Computed values

Within TASK, ordered Ga<sub>0.2</sub>Al<sub>0.8</sub>Sb (I-4, tetragonal) is found to have an excess of the minimum direct energy gap over E<sub>g</sub> (DFT, TASK functional) of 0.48 eV.
Within TASK, I-Cu<sub>2</sub>WS<sub>4</sub> (I-42m, tetragonal) is found to have an excess of the minimum direct energy gap over E<sub>g</sub> (DFT, TASK functional) of 0.27 eV.
Be2 Ge1 P4 Si1 (I-4, tetragonal) was studied in TASK, where its excess of the minimum direct energy gap over E<sub>g</sub> (DFT, TASK functional) equals 0.65 eV.
Within TASK, ZnSiAsP (Cc) is found to have an excess of the minimum direct energy gap over E<sub>g</sub> (DFT, TASK functional) of 0.00 eV.
Ho2Sn2O7 (Fd-3m) was studied in TASK (remark: 4f levels left out), where its excess of the minimum direct energy gap over E<sub>g</sub> (DFT, TASK functional) equals 0.00 eV.
Within TASK, ottemannite Sn<sub>2</sub>S<sub>3</sub> (Pnma, orthorhombic) is found to have an excess of the minimum direct energy gap over E<sub>g</sub> (DFT, TASK functional) of 0.12 eV.
Within TASK, Ba2 Ge1 S4 (Pnma, orthorhombic) is found to have an excess of the minimum direct energy gap over E<sub>g</sub> (DFT, TASK functional) of 0.00 eV.
Within TASK, As1 S1 Sn1 (P-1, triclinic) is found to have an excess of the minimum direct energy gap over E<sub>g</sub> (DFT, TASK functional) of 0.63 eV.
Within TASK, Mg1 P2 Zn2 (P-3m1, trigonal) is found to have an excess of the minimum direct energy gap over E<sub>g</sub> (DFT, TASK functional) of 0.59 eV.
Within TASK, Mg4 S1 Se2 Te1 (P-4m2, tetragonal) is found to have an excess of the minimum direct energy gap over E<sub>g</sub> (DFT, TASK functional) of 0.20 eV.
Within TASK, ZnAl<sub>2</sub>O<sub>4</sub> spinel is found to have an excess of the minimum direct energy gap over E<sub>g</sub> (DFT, TASK functional) of 0.00 eV.
Ca2 P2 Sr1 (P-3m1, trigonal) was studied in TASK, where its excess of the minimum direct energy gap over E<sub>g</sub> (DFT, TASK functional) equals 0.30 eV.